Formula, Symmetry, Case, Theory, Remark, "Change in the work of rigid separation from the pure host value, per nickel atom [eV]", "Ideal cleavage strength (rigid separation, estimated at the opening where the r2SCAN stress peaks) [GPa]", Relative change in cohesive strength vs. the pure crystal (estimated at the r2SCAN peak-stress separation) [%]
MoSi2, "I4/mmm, #139", "decohesion at a (001) layer of nickel atoms substituting for molybdenum, C11b structure, 2.44 Ni per nm² or 1 per 4 primitive cells of the plane, charge-neutral cell, cleaved between atomic planes 1.33 Å apart, Si-terminated on both sides", r2SCAN+rVV10 on r2SCAN geometries, not checked against measurements, -1.66, 32.9, -9.3